First-principles data

Sb2Se3S [Cm]
functional: LDA
harmonic average of the effective mass of holes over crystal directions: 0.320 m_e

GaB3N3P [R3m]
functional: PET-OMat-S (machine-learned potential)
bulk modulus K: 213 GPa